HfO5Y2 (Cmcm) by DFT-r2SCAN → r2SCAN-BTE phonon thermal conductivity at 300 K, maximised over all directions 11.71 W m⁻¹ K⁻¹
Bi2MnSe4 (C2/m) by Boltzmann equation in r2SCAN+rVV10 → off-diagonal share of the lattice thermal conductivity at 300 K from r2SCAN Boltzmann transport 20.00 %, average frequency-normalised phonon linewidth at 300 K (Boltzmann transport, r2SCAN) 4.00 %
Bi3InTe6 (R3m) by HSE06+D3 → enthalpy of formation -0.28 eV per atom
ordered FeGa0.2Al0.8 (P4/mmm) by DFT-r2SCAN → shear modulus G 80 GPa, Young's modulus 203 GPa
CaFe2O4-type O4SrY2 by r2SCAN with independent particles and HSE06's gap → Vd 45.2, polarization anisotropy of the absorption onset 0.18 eV, high-frequency dielectric constant ε∞ in the independent-particle approximation 3.63, theoretical maximum solar cell efficiency for a film 500 nm thick 0.0 %, optical absorption coefficient α at 589 nm 0.00 per μm
CrIn3O6 (Ia-3) by DFT-r2SCAN → ρ 6.66 g/cm³, energy above the convex hull of competing phases 37 meV/atom, cohesive energy 4.73 eV per atom
GeS4Sc5 (I4/m) by DFT-r2SCAN → electrical resistivity of a square nanowire 8 nm wide at 300 K (r2SCAN, with any SOC correction) 33.7 μΩ·cm, Drude relaxation time at 300 K (r2SCAN, with any spin-orbit correction) 8.6 fs, phonon-limited resistivity at 77 K from the Ziman formula (r2SCAN, including any spin-orbit correction) 2.81 μΩ·cm, plasma frequency (r2SCAN, with any SOC correction) 4.81 eV, temperature coefficient of the phonon-limited resistivity at 300 K (r2SCAN, with any spin-orbit correction) 0.381 % per K, resistivity anisotropy ρ_max/ρ_min 1.07
Li3Sr3Zn (Imm2) by G₀W₀@r2SCAN → inelastic lifetime τ of 2 eV electrons in the G0W0 approximation 2.38 fs, G0W0 electron inelastic mean free path at 2 eV 0.9 nm, G0W0 electron inelastic mean free path at 5 eV 0.2 nm, hot-hole lifetime at 2 eV (G0W0) 1.6 fs, hot-hole inelastic mean free path λh at 2 eV from one-shot GW 0.7 nm
Ca4O5Zn (I4) by DFT-r2SCAN → ε∞ 3.78, min ω_opt(Γ) 104 cm⁻¹, ω_max(Γ) with LO–TO splitting 581 cm⁻¹, mean infrared-active phonon frequency 145 cm⁻¹
Rh5Ru4 (I4/mmm), (211)-oriented surface by DFT-r2SCAN → surface energy γ 2.85 J/m2
BiO4Y (P2/c), (11-1)-oriented surface by DFT-r2SCAN → VBM depth below vacuum 7.08 eV
LaRu2Si2 (I4/mmm) by DFT-r2SCAN → ρ 7.38 g/cm³, energy above the convex hull of competing phases -106 meV/atom, cohesive energy 6.12 eV per atom, DOS at EF 0.37 per eV per atom